Computed values

compound  space group  functional  result
La2ZrNbGe2  Immm  GGA-PBEsol  elastic Debye temperature 232.4 K
hexagonal TaPdCu  P-6m2, no. 187  GGA-PBEsol  elastic Debye temperature 321.6 K
Zr2MoWGe4Si4  C222  GGA-PBEsol  elastic Debye temperature 470.4 K
monoclinic Ca3MgPBiI2  Pm, no. 6  GGA-PBEsol  elastic Debye temperature 212.9 K; hole mass (harmonic mean over directions) 0.386 m_e
cubic FeCo2Pb  Fm-3m, no. 225  GGA-PBEsol  elastic Debye temperature 241.6 K
Hf2RuPd  Fm-3m  GGA-PBEsol  elastic Debye temperature 221.4 K
rhombohedral CaAuZn2  R3m, no. 160  GGA-PBEsol  elastic Debye temperature 217.6 K
rhombohedral BaPdHgIn  R3m, no. 160  HSEsol  elastic Debye temperature 143.2 K
tetragonal Ta2Pb  I4/mmm, no. 139  GGA-PBEsol  elastic Debye temperature 273.5 K
monoclinic Au2CaGeSe2Te2  C2, no. 5  GGA-PBEsol  elastic Debye temperature 123.4 K
trigonal KIrS2  P-3m1, no. 164  GGA-PBEsol  elastic Debye temperature 317.6 K
orthorhombic TiSi4C5  Imm2, no. 44  r²SCAN  elastic Debye temperature 941.8 K
HgZn4S3Te2  Imm2  GGA-PBEsol  elastic Debye temperature 236.7 K
monoclinic Li2ZnSnS2Se2  C2, no. 5  GGA-PBEsol  elastic Debye temperature 246.4 K
monoclinic ordered InSn0.5Ge0.5Se2  P2/m, no. 10  HSE  elastic Debye temperature 210.8 K
trigonal ordered Cd0.25Zn0.75S0.75Se0.25  P3m1, no. 156  GGA-PBEsol  elastic Debye temperature 289.1 K